r2SCAN run on NiCu4 [I4/m], (110) surface, 4.0 Å film finished: WF = 4.50 eV
mTASK run on rhombohedral Al2Au4ScMg [R-3m, no. 166], neutral Au_Al center, 32-atom cell finished: density of states within about 0.4 eV of the Fermi energy = 0.343 states/eV per atom